According to r²SCAN+rVV10, the etch step *W + *OH + HCl(g) → *W-Cl + H2O(g) (HCl turning OH into H2O; once the site has reacted with 1 HCl) on W(110), with half a layer of O in threefold hollows (2×1) (in-plane supercell area: 1.13 nm2) has a length of the newly formed W-Cl bond in the product of 2.50 Å.